DFT results

CuCsSe₄ (P2₁)
functional: DFT (r2SCAN)
ΔH_f: -0.50 eV/atom

MgTe (magnesium telluride) (Pm-3n)
functional: HSEsol
ΔH_f: -0.91 eV/atom
lab value: MgTe (wurtzite (B4), P63mc): formation enthalpy -208 kJ/mol (298 K)

ThNa₂F₆ (P-62m)
functional: hybrid DFT (HSE06)
ΔH_f: -3.70 eV/atom

TlIBr2 (R-3m)
functional: r2SCAN+rVV10
ΔH_f: -0.44 eV/atom

Ba2CePtO6 (Fm-3m)
functional: DFT (r2SCAN)
ΔH_f: -2.64 eV/atom

HgTl₄Te₃ (I4/mcm)
functional: DFT (r2SCAN)
ΔH_f: -0.27 eV/atom

SnZr₂GeTe₂ (P4/nmm)
functional: DFT (r2SCAN)
ΔH_f: -0.81 eV/atom

RbOsOF4 (P4/m)
functional: DFT (r2SCAN)
ΔH_f: -2.26 eV/atom

CePtCu4 (F-43m)
functional: DFT (r2SCAN)
ΔH_f: -0.35 eV/atom

V₃Fe₃O₁₀ (P-1)
functional: r2SCAN+U
ΔH_f: -2.10 eV/atom

CrSrO₂ (Cmcm)
functional: DFT (r2SCAN)
ΔH_f: -2.49 eV/atom

Mo₂CF₂ (R-3m)
functional: r2SCAN+rVV10
ΔH_f: -1.12 eV/atom

AlTaScC (P6₃mc)
functional: DFT (PBE)
ΔH_f: -0.57 eV/atom

TcNb₂ (I4/mmm)
functional: DFT (r2SCAN)
ΔH_f: -0.32 eV/atom

Ag2BaSiS4 (I-42m)
functional: DFT (r2SCAN)
ΔH_f: -1.07 eV/atom

GaPd₂Dy (Fm-3m)
functional: DFT (PBE)
ΔH_f: -0.80 eV/atom

sulfamide (O₂N₂H₄S)
functional: DFT (PBE)
ΔH_f: -0.51 eV/atom
lab value: formation enthalpy -0.623 eV/atom (298 K)

Cu₂BiBS₄ (I-42m)
functional: DFT (r2SCAN)
ΔH_f: -0.34 eV/atom

Ti₃MnN₃ (P4/mmm)
functional: DFT (r2SCAN)
ΔH_f: -1.61 eV/atom

BiLa₂TeI (R3m)
functional: r2SCAN+rVV10
ΔH_f: -1.51 eV/atom

CsVO₃ (cesium vanadium trioxide) (Imma)
functional: DFT (r2SCAN)
ΔH_f: -2.52 eV/atom

Al₂Ni₃ZnO₈ (Cm)
functional: r2SCAN+U
ΔH_f: -1.98 eV/atom

Na₂FeO₄ (sodium ferrate(VI)) (Fd-3m)
functional: DFT (PBE)
ΔH_f: -1.33 eV/atom
lab value: Na2FeO4 (phase not stated): formation enthalpy -251 kcal/mol, or -1.55 eV/atom

CrTiP (P-62m)
functional: DFT (r2SCAN)
ΔH_f: -0.94 eV/atom